Task: estimate the r2SCAN+rVV10 result for triclinic MgIn2S4 (P-1, No. 2).
Answer: hole density of states mass 7.3 m_e, effective density of valence states at 300 K 5e+20 per cm³ and distance to the next valence band 0.00 eV

Task: estimate the r2SCAN+rVV10 result for monoclinic C4H5DyN2O7S (P21/c, No. 14).
Answer: hole density of states mass 3.4 m_e, effective density of valence states at 300 K 1.5e+20 per cm³ and distance to the next valence band 0.01 eV

Q: What does r2SCAN+rVV10 give for monoclinic Zr(H2PO4)(PO4)·2H2O (P21, No. 4)?
A: The hole density of states mass is 7.5 m_e, the effective density of valence states at 300 K is 5.2e+20 per cm³ and the distance to the next valence band is 0.02 eV.

Task: estimate the r2SCAN+rVV10 result for triclinic Li2C6H4O8S2·2H2O (P-1, No. 2).
Answer: hole density of states mass 12 m_e, effective density of valence states at 300 K 1e+21 per cm³ and distance to the next valence band 1.08 eV

Q: What does r2SCAN+rVV10 give for monoclinic PdSO3 (C2/m, No. 12)?
A: The hole density of states mass is 6.2 m_e, the effective density of valence states at 300 K is 3.9e+20 per cm³ and the distance to the next valence band is 0.64 eV.

Q: What does r2SCAN+rVV10 give for monoclinic AlCl4 (C2/m, No. 12)?
A: The hole density of states mass is 16 m_e, the effective density of valence states at 300 K is 1.6e+21 per cm³ and the distance to the next valence band is 0.00 eV.

Task: estimate the r2SCAN+rVV10 result for orthorhombic Mg2BiBr (Cmcm, No. 63).
Answer: hole density of states mass 0.81 m_e, effective density of valence states at 300 K 1.8e+19 per cm³ and distance to the next valence band 0.52 eV

Q: What does r2SCAN+rVV10 give for orthorhombic BiI2F (Immm, No. 71)?
A: The hole density of states mass is 4.9 m_e, the effective density of valence states at 300 K is 2.7e+20 per cm³ and the distance to the next valence band is 0.19 eV.

Task: estimate the r2SCAN+rVV10 result for monoclinic C8H7O2RbTe (P21/c, No. 14).
Answer: hole density of states mass 4.0 m_e, effective density of valence states at 300 K 2e+20 per cm³ and distance to the next valence band 0.00 eV

Task: estimate the r2SCAN+rVV10 result for monoclinic Sr2(CN2)I2 (C2/m, No. 12).
Answer: hole density of states mass 2.6 m_e, effective density of valence states at 300 K 1e+20 per cm³ and distance to the next valence band 0.00 eV

Q: What does DFT (r2SCAN) give for monoclinic TlGaGeF6 (C2, No. 5)?
A: The hole density of states mass is 16 m_e, the effective density of valence states at 300 K is 1.6e+21 per cm³ and the distance to the next valence band is 0.62 eV.

Task: estimate the r2SCAN+rVV10 result for zircosulfate (Zr(SO4)2·4H2O).
Answer: hole density of states mass 9.0 m_e, effective density of valence states at 300 K 6.8e+20 per cm³ and distance to the next valence band 0.00 eV

Q: What does r2SCAN+rVV10 give for α-Tl2Te2O5?
A: The hole density of states mass is 2.9 m_e, the effective density of valence states at 300 K is 1.3e+20 per cm³ and the distance to the next valence band is 0.00 eV.

Task: estimate the r2SCAN+rVV10 result for monoclinic CaThBr6 (C2/m, No. 12).
Answer: hole density of states mass 4.4 m_e, effective density of valence states at 300 K 2.4e+20 per cm³ and distance to the next valence band 0.06 eV

Task: estimate the r2SCAN+rVV10 result for monoclinic AlSe (C2/m, No. 12).
Answer: hole density of states mass 2.0 m_e, effective density of valence states at 300 K 7.2e+19 per cm³ and distance to the next valence band 0.40 eV

Task: estimate the r2SCAN+rVV10 result for orthorhombic C7H6CuN4 (Cmcm, No. 63).
Answer: hole density of states mass 9.4 m_e, effective density of valence states at 300 K 7.3e+20 per cm³ and distance to the next valence band of its spin 0.37 eV